{"compound": "tetragonal IrPt", "space_group": "#129", "system": "rhodium substitutional on iridium (RhIr), 1 out of 16", "method": "DFT-r2SCAN", "remark": "doubtful: the average over energy may be far from the value at the Fermi level itself, and can even change the other way", "mean density of states in a window of roughly ±0.4 eV centred on E_F [states/eV per atom]": 1.108}
{"compound": "BaRu2Ge2", "space_group": "Fddd", "system": "(010) surface, 13.1 Å film", "method": "GAM", "theoretical band gap [eV]": 0.00}